Calculated properties

Ru2 Sn3 Ti3 (space group P-62m), neutral Ru antisite on the Ti site (RuTi), 24-atom supercell, referenced to the pure elements by r2SCAN meta-GGA => formation energy 1.80 eV
Cl4 Cs2 F2 Mn1 (space group I4/mmm), neutral Mn vacancy (VMn), 36-atom supercell, referenced to the pure elements by r2SCAN meta-GGA (remark: doubtful: the cell's symmetry or starting geometry may have kept it from a lower structure) => formation energy 11.92 eV
Ir2 Si2 U1 (space group I4/mmm), neutral U vacancy (VU), 30-atom supercell, referenced to the pure elements by r2SCAN meta-GGA (remark: doubtful: it includes the strain energy of another functional's geometry) => formation energy 3.39 eV
MgZrPd (space group P31m), neutral Pd-on-Mg antisite, 27-atom cell, from the pure elements by PET-OMAD-S (machine-learned potential) => formation energy -0.84 eV